DFT results

r2SCAN predicts that Al3Hf2Zn (R-3m) has a computed VBM–CBM gap of 0.00 eV.